Computed values

We ran HSE06 on r²SCAN+rVV10 geometries on tetragonal ZrO₂ (P42/nmc) whose cation sites are 3.12% La and 3.12% Sc and whose O sites are 1.56% vacant for charge compensation (stress-free, Zr₃₀LaScO₆₃ SQS supercell, one configuration) (remark: not checked against measurements) and found that its highest occupied level relative to that of the polar Pca2_1 phase, aligned at the anions is -0.08 eV and its CBM relative to the polar Pca21 phase's CBM, anion-aligned is 0.63 eV.
When the etch step *CoF + *F → CoF2(g) (the Co is an adatom, and takes F from the terrace) on Co(0001) at a terrace loading of 1.2 F/nm² (simulation cell with a 0.84 nm² cross-section parallel to the surface) is calculated with RPBE//r²SCAN+rVV10 (remark: not checked against measurements; its electronic state is in doubt; the open-shell product is less sure), the E_des (from the most stable adsorbed form found) is 1.68 eV.
We ran harmonic transition-state theory on RPBE//rev-vdW-DF2 on bond scission in RuH₂(PF₃)₄* to give RuH₂(PF₃)₃* and PF₃* on Al-terminated RuAl(100) with a pre-existing H adlayer of 13.6 atoms per nm² (1.61 nm² of surface per periodic cell) (remark: an adsorbed state may be short-lived; it may split as it lands; only an estimate, as no saddle converged; may be too fast, as any rise to the separated fragments isn't counted) and found that its log₁₀ of the forward rate constant kf (s⁻¹) at 200 °C is 3.6, its log₁₀ of the forward rate constant kf (s⁻¹) at 300 °C is 5.5 and its log₁₀ of the forward rate constant kf (s⁻¹) at 400 °C is 6.8.
We ran DFT (PBEsol) on the band of the C-C stretch of CH3 bonded to C (mixed with the symmetric N-C stretch of CH2 bonded to C and N; rock of CH3 bonded to C; the 2nd highest in wavenumber of 3 such; one mode per cell) at the reacting site after the step O-H* + SiMe3(NEt2) → O-SiMe2(NEt2)* + CH4 on α-cristobalite SiO2(101) with 4.9 single silanols per nm² (1.6 nm² cell) (remark: such values missed their lab check in r2SCAN+rVV10; the product may have lower forms) and found that its harmonic frequency is 1004 cm⁻¹.
We ran LAK on r²SCAN geometries on Te-doped Si₃Ge (P-4m2, 0.694% of Si sites substituted, 2.5×10²⁰ cm⁻³) (ordered alloy host, neutral periodic dopants, site surrounded by 2 Si and 2 Ge, undoped r2SCAN lattice kept, Wyckoff site symmetry mm2, no SOC) (remark: not checked against measurements; another form is close in energy, and other methods may prefer it; its carriers are neither clearly free nor bound) and found that its magnetic moment per dopant atom is 0.58 Bohr magnetons, its atom-resolved magnetic moment M(Te) is 0.01 Bohr magnetons and its moment carried by the atoms neighbouring tellurium is 0.16 Bohr magnetons.
We ran PBEsol on HSE06 geometries on a Ti–O defect pair (Ti_Si–O_C) in 4H-SiC (P6₃mc, hexagonal) (4H polytype, charge +1, spin 1/2, on the hexagonal site of C and the quasi-cubic site of Si, about Cs symmetry, nucleus: C with 3 Si at 1.83 to 1.85 Å and 1 Ti at 2.00 Å, 2.0 Å from the atom with the most spin, mean of 2 alike) and found that its isotropic HFCC for ¹³C is -8.22 MHz, its ¹³C anisotropic hyperfine parameter b (A∥ = a + 2b) is 0.58 MHz and its ∫(ρ↑ − ρ↓) dV over the atom's Voronoi cell is 0.001 electrons.
We ran r²SCAN+rVV10 on a single Au adatom at an A step (with a square microfacet) of Hf(0001) (remark: this method missed its lab check on metal adatoms; the program warned about an electronic state; the slab's magnetism may be an artefact) and found that its adsorption energy of the adatom attached to the step from the lower terrace, free-atom reference (negative = bound) is -5.400 eV.
When NH2NH adsorbed on Ru(10-15) precovered with 1.8 (Cp) per nm² (1.69 nm² cell) is calculated with rev-vdW-DF2 (remark: this method missed its lab check on clean surfaces), the formation energy w.r.t. NH₃(g) + H₂(g) is 0.21 eV.
When N on O's site next to N on O's site in Si2N2O (Cmc21) (charge +1, spin 1/2, about Cs symmetry, nucleus: N with 1 N at 1.37 Å and 2 Si at 1.84 Å, part of the defect and with the most spin) is calculated with r²SCAN on HSE06 geometries (remark: in a test radical the isotropic part was over 25% off the all-electron value), the a_iso(¹⁴N) is 33.6 MHz and the ¹⁴N anisotropic hyperfine constant b (A∥ = a + 2b) is 26.8 MHz.
When methyl alcohol adsorbed on a bare (110)-oriented GaP substrate (non-dissociative adsorption, θ = 0.80 nm⁻²) is calculated with HSE06-D3//r²SCAN+rVV10 (remark: the same calculation in r2SCAN+rVV10 missed its lab check), the adsorption energy (negative if bound) is -1.09 eV.
We ran r²SCAN+rVV10 on the reaction AsH2C(CH3)3(g) → AsHC(CH3)3* + H* (dissociative adsorption; AsHC(CH3)3 goes to the In atom and H to the As atom) at a threefold atom at the trench's edge and the dimer atom that it bears (bare In and bare As) on clean InAs(001) beta2(2x4) (cell cross-section 2.96 nm² parallel to the surface) and found that its As-In bond length of the newly formed bond in the product is 2.62 Å and its H-As bond length of the newly formed bond in the product is 1.51 Å.
We ran DFT-LDA on Li/Ta co-doped rocksalt AlN with 16.7% Li and 16.7% Ta on the cation sites (stress-free, Al₃₂Li₈Ta₈N₄₈ SQS supercell, one configuration) (remark: not checked against measurements) and found that its unit-cell parameter a is 4.107 Å.
We ran HSE06 on r²SCAN geometries on an O atom (bonded to 4 In; 3.97 Å from the defect) at interstitial H (charge -1; as H on metal; nearest metals In at 1.8 Å, Ga at 2.9 Å, Ga at 3.0 Å, Ga at 3.2 Å and Ga at 3.3 Å) in amorphous ternary oxide containing indium and gallium in a mole ratio of 1 to 1 (remark: such values missed their lab check; a learned potential made the glass; usually not the lowest form at this charge) and found that its oxygen-17 quadrupolar coupling C_Q is 0.64 MHz.
When the gas-phase dissociative electron attachment e⁻ + SiF3(NHtBu) → SiF3 + NHtBu⁻ is calculated with CCSD(T)//ωB97X-D3(BJ) (remark: not checked against measurements), the minimum energy thermochemically required for the reaction at 0 K is 4.11 eV.
We ran r²SCAN+rVV10 on a Si atom (in Cl2Si; bonded to 2 Cl, and to 2 O of the surface) of the adsorbed product of the step O-H* + O-SiCl3* → (O)2SiCl2* + HCl (earlier: SiCl4 binds at O-H and loses Cl as HCl) on amorphous InGaZnO₄ surface at a coverage of 6.9 OH per nm² (coverage = 0.86/nm2) (remark: one small patch, and a learned potential made the glass; the surface is metastable, as it has a lower form; the product may have lower forms) and found that its min. Si-Cl bond distance is 2.03 Å, its longest Si-Cl bond distance is 2.10 Å, its Si(adsorbate)-O(surface) bond distance is 1.60 Å and its z coordinate relative to the highest non-hydrogen atom of the slab without adsorbate is 0.3 Å.
When interstitial H near the interface of pseudomorphic Si on Si0.75Ge0.25(001) (4.1 Å on the Si side of interface 1, coordinated by 2 Si at charge +1 and by 1 Si at charge -1) is calculated with HISS (remark: one site in one model; the same calculation in HSE06 missed its lab check), the effective correlation energy U (negative for negative-U behavior), charge state 0 is -0.19 eV.
We ran RPBE//rev-vdW-DF2 on O transfer to the surface (WOCl₄* → WCl₄* + O*) on the Si-terminated (112) slab of tetragonal WSi₂ with a preadsorbed Cl layer of 6.4 atoms nm⁻² (1.24 nm² of surface per periodic cell) (remark: the layer has a lower arrangement that the search missed; the saddle has no imaginary mode on a rigid slab; the surface itself rearranges; the layer rearranges into a higher form than its reference, and a lower one may exist; may include a further rebuilding of the surface; the clean surface was searched harder than the layer; DFT didn't follow the whole path; the saddle is mainly another motion than the bond's breaking; it binds differently on the clean surface) and found that its ETS(covered) − ETS(clean), both relative to the gas phase is 3.03 eV.
We ran rev-vdW-DF2 on the dissociation of adsorbed O₂ into 2 O adatoms on Ir(111) at a Cp coverage of 1.2 nm⁻² (1.61 nm² of surface per periodic cell) (remark: not checked against measurements) and found that its reaction energy at infinite separation of the adsorbed species is -2.29 eV.
When Rh(Me-amd)(CO)₂* → Rh(CH₃NC(CH₃)NCH₂)(CO)₂* + H* on Rh(111) with 23.5 B nm⁻² preadsorbed (1.57 nm² cell, Me-amd: N,N'-dimethylacetamidinate) is calculated with harmonic transition-state theory on rev-vdW-DF2 (remark: this method missed its lab check on clean surfaces' barriers; the surface itself rearranges; the layer rearranges into a lower form than its reference; an adsorbed state may be short-lived; the layer has a lower arrangement that the search missed; the search may have missed a lower arrangement of the layer), the log10 of the reverse reaction rate per site in s⁻¹ at unit coverages and 300 °C is -3.0.
We ran ωB97X-D3(BJ) on the reactant complex of the gas-phase oxidative addition Rh(acac) + HBr → RhH(acac)Br (triplet; acac: acetylacetonate) and found that its scissile Br–H bond distance is 1.44 Å, its Mayer bond order of the reaction's scissile Br–H bond is 0.92, its r(Rh–Br) for the bond made in the reaction is 2.55 Å, its Mayer bond order of the Rh–Br bond formed in the reaction is 0.45, its r(Rh–H) for the bond made in the reaction is 2.80 Å and its Mayer bond order of the Rh–H bond formed in the reaction is 0.00.
When an Er-on-Bi substitution (Er_Bi) in rhombohedral Bi₂Se₃ is calculated with HSE06 hybrid DFT, the nearest-neighbor Er-Se distance (charge state 0) is 2.85 Å and the off-centre displacement of the Er atom at charge 0 is 0.15 Å.
When an extra Ir atom in amorphous SrTiO3 (charge 0, mean over cells) is calculated with DD-PBE0 on r²SCAN geometries (remark: not checked against measurements; a learned potential made the glass), the migration energy barrier to a distance of 10 Å, referenced to the lowest site is 1.94 eV.
We ran rev-vdW-DF2 on the reaction MoHCp(CO)3* → MoH(CO)3* + (Cp)* on Mo(110) precovered with 11.4 O per nm² (1.75 nm² of surface per periodic cell) (remark: the layer has a lower arrangement that the search missed; the barrier may be far too high, as the path may not begin at the reactant's lowest pose; the layer rearranges into a higher form than its reference, and a lower one may exist; DFT didn't follow the whole path) and found that its Mo-C bond length in the transition state (breaking bond) is 3.35 Å, its ν_imag of the transition state (magnitude, slab frozen) is 67 cm⁻¹, its Q_ads^TS (Bader, net) is -1.09 e and its ΔE_ZPE‡ for the forward reaction is -0.08 eV.
We ran DD-PBE0 on r²SCAN geometries on an extra Co atom in low-density amorphous SiO₂ (ground-state site in each structural model, averaged over models) (remark: not checked against measurements; the glass is a bond-switching model) and found that its (2+/1+) CTL above the VBM is 5.35 eV and its (1+/1-) CTL above the VBM is 7.98 eV.
When the etch reaction GaF3(s) + 3 NH3(g) → Ga(NH2)3(g) + 3 HF(g) of GaF₃ bulk phase (R-3c) is calculated with r²SCAN+rVV10, the ΔE_overall per atom removed is 4.37 eV.
We ran HSE06 hybrid DFT on an Al–Al defect pair (Al_La–Al_La) in hexagonal La₂O₃ (P-3m1, trigonal) (charge +1, spin 1/2, about C1 symmetry, nucleus: Al with 4 O at 1.77 to 1.85 Å and 1 Al at 2.65 Å, part of the defect, 3.35 Å from the atom with the most spin) (remark: the isotropic part lacks core polarization) and found that its principal ²⁷Al hyperfine coupling of smallest magnitude is -0.78 MHz, its ²⁷Al principal hyperfine constant Aii (middle in magnitude) is -2.15 MHz and its largest-magnitude principal value of the ²⁷Al hyperfine tensor is -2.37 MHz.
We ran LAK on r²SCAN geometries on a Ga atom (bonded to 4 O; 3.91 Å from the defect) at an O vacancy holding two H (charge 0; as two H on metals; the missing O was bonded to 2 Ga and 1 Zn; nearest metals Ga at 1.7 Å, Ga at 2.9 Å, Ga at 3.1 Å, Zn at 3.6 Å and Ga at 3.7 Å) in amorphous ternary oxide containing gallium and zinc in a mole ratio of 1 to 1 (remark: such values missed their lab check; a learned potential made the glass; includes a lasting rearrangement of the glass) and found that its quadrupole interaction constant C_Q of the ⁷¹Ga nucleus is -12.1 MHz.
When an added Sn atom in a-Zr₂Al₂O₇ (ground-state site in each structural model, averaged over models) is calculated with HSE06 on r²SCAN geometries (remark: not checked against measurements; a learned potential made the glass; charge or spin leaves the guest in some cells; a charge between them is left out, as it didn't stay on the guest), the (2+/0) CTL above the VBM is 3.88 eV.
When a Pt-on-Al substitution (Pt_Al) in alpha-Al₂O₃ (charge -1, spin 1, about C3 symmetry, nucleus: O with 4 Al at 1.81 to 2.01 Å, 4.23 Å from the atom with the most spin, mean of 3 alike) is calculated with HSE06 hybrid DFT, the smallest-magnitude principal value of the ¹⁷O hyperfine tensor is -1.92 MHz, the ¹⁷O A-tensor eigenvalue of intermediate magnitude is -2.01 MHz, the ¹⁷O HFC principal value Aii (greatest in magnitude) is -3.30 MHz and the core-polarization contribution to the ¹⁷O isotropic hyperfine coupling constant is 0.25 MHz.
We ran r²SCAN+rVV10 on antipolar orthorhombic (Pbca) HfO2 with Sc on 6.25% of the cation sites and Mo on 3.12% of the cation sites (stress-free, one quasi-random Hf29Sc2MoO64 cell) and found that its effective CN of Sc is 6.8, its average first-shell bond length of Sc is 2.163 Å, its effective CN of Hf is 6.8, its average first-shell bond length of Hf is 2.131 Å, its effective CN of Mo is 6.5 and its average first-shell bond length of Mo is 1.979 Å.
We ran DD-PBE0 on HSE06 geometries on a Si–O defect pair (Si_Ga–O_As) in zinc-blende GaAs (charge +1, spin 1/2, about C1 symmetry, nucleus: Ga with 3 As at 2.40 to 2.42 Å, 4.14 Å from the atom with the most spin) (remark: this charge is never the stable one) and found that its ∫(ρ↑ − ρ↓) dV over the atom's Voronoi cell is 0.085 electrons.
We ran r²SCAN with a full core hole on an O atom (neighbours In at 2.00 Å (which has 5 O), In at 2.07 Å (5 O), In at 2.12 Å (5 O)) in amorphous In₂O₃ (a-In₂O₃) (non-defective cell, melt-quench realization 5, spectrum broadened by 1 eV, photon energies calibrated using the experimental ZnO peak) (remark: not checked against measurements; a learned potential made the glass) and found that its peak absorption cross section at the oxygen K edge (1st peak out of 4) is 1.04 Mb, its maximum cross-section σ_max of O K-edge absorption peak 2 of 4 is 0.56 Mb, its photoabsorption cross-section σ at the 3rd of 4 O K-edge peaks is 0.76 Mb and its maximum cross-section of the 4th of 4 peaks in the O K-edge absorption spectrum is 0.40 Mb.